According to DFT-r2SCAN, an O atom (bonded to 1 In and 2 Ga; 4.00 Å from the defect) at interstitial H (charge +1; as a hydroxyl; nearest metals Ga at 2.4 Å, Zn at 2.5 Å, Ga at 2.7 Å, Ga at 3.4 Å and Zn at 3.5 Å) in underdense amorphous InGaZnO₄ of density 5.24 g/cm³ (remark: not checked against measurements; a learned potential made the glass; without the cell's charged background, about 0.2 eV higher per unit of positive charge; with the core hole its sign may differ) has an initial-state O 1s binding-energy shift (relative to its element's mean in the defect-free film) of 0.31 eV and an initial-state O 1s binding-energy shift (relative to the same atom without the defect) of 0.07 eV.